{"compound": "Ag2CrO2", "space_group": "P-3m1", "system": "neutral Ag-on-Cr antisite, 35-atom cell", "method": "HSE06", "average DOS within approximately ±0.4 eV of the Fermi level [states/eV per atom]": 0.146, "spin polarisation near the Fermi level [%]": 65.55, "total spin magnetic moment of the cell [μ_B]": 14.64, "maximum atom-resolved spin moment [μ_B]": 2.439}
{"compound": "HfSbS4", "system": "F_S center (next to 2 Hf and 1 Sb) in a sheet, 1 out of 24", "method": "HSE06", "average DOS within approximately ±0.4 eV of the Fermi level [states/eV per atom]": 0.129}
{"compound": "SrBi2O4", "space_group": "C2/m", "system": "Na substituting for Sr, 1 in 4", "method": "PET-OMat-S+D3(BJ) (machine-learned potential)", "substitutional energy [eV]": 4.44}
{"compound": "Se2S", "space_group": "P21", "system": "neutral V_S center, 48 atoms per supercell", "method": "r²SCAN+D3(BJ)", "average nearest-neighbor outward relaxation at the defect site [Å]": -0.318, "max. displacement of host atoms [Å]": 0.571}
{"compound": "RbO4I", "space_group": "I41/a", "system": "(001) surface, 12.9 Å thin film", "method": "HSE06", "remark": "doubtful: two programs disagree under PBEsol", "calculated energy gap [eV]": 4.79}
{"compound": "ZnMnAsO", "space_group": "P4/nmm", "system": "neutral V_As center, pure-element reservoirs, 32-atom supercell", "method": "r²SCAN+rVV10", "remark": "doubtful: it includes the strain energy of another functional's geometry", "formation energy [eV]": 1.03}
{"compound": "MgCd4Zn3S8", "space_group": "Pm", "system": "Hg_Cd center (site 3 of 4), 1 out of 8", "method": "HSE06", "calculated maximum gap around the Fermi energy [eV]": 2.269, "calculated ε(lowest unoccupied) − ε(highest occupied) [eV]": 2.269}
{"compound": "SrAg8Ga4", "space_group": "C2/m", "method": "MS1", "average DOS within approximately ±0.4 eV of the Fermi level [states/eV per atom]": 0.298}